Calculated properties

[PET-OMat-S+D3(BJ) (machine-learned potential)] orthorhombic Ba₆Au₃AsP₂ [Immm]: transverse elastic wave velocity in the polycrystal = 1.746 km s⁻¹, Debye temperature Θ_D from the average sound velocity = 185.3 K
[DFT (PBEsol)] cubic Zr₃InC [Pm-3m]: formation energy = -0.6 eV/atom
[DFT-LDA] monoclinic HBiSe₂O₆ [Cc], nanosheet, 2 layers (remark: doubtful): E_vac − E_VBM = 6.2 eV
[PET-MAD-S 1.6 (machine-learned potential)] LaRu2Zn2C [P4/mmm], neutral C vacancy, 24-atom cell, from the pure elements: E_form = 1.6 eV
[BLYP] CaNi4Au8 [C2/m], Pt substituting for Au (14-fold site), 1 in 16: average DOS within approximately ±0.4 eV of the Fermi level = 0.790 states/eV per atom
[rVV10] monoclinic Bi₂Sb₄STe₈ [Cm], nanosheet, 2 layers: electron affinity (EA) = 4.8 eV
[HSE06 hybrid DFT] monoclinic Zr₂NiCu [P2₁/m] (remark: doubtful: it includes the strain energy of another functional's geometry): formation energy = -0.3 eV/atom
[PET-OMAD-S (machine-learned potential)] monoclinic Y₆P₅As [C2/m]: G_Hill = 53.82 GPa, Young's modulus (Voigt–Reuss–Hill average) = 132.4 GPa, Hill-averaged Poisson ratio = 0.230, v_L (polycrystal) = 5.690 km s⁻¹, transverse elastic wave velocity in the polycrystal = 3.370 km s⁻¹, Debye temperature Θ_D from the average sound velocity = 394.9 K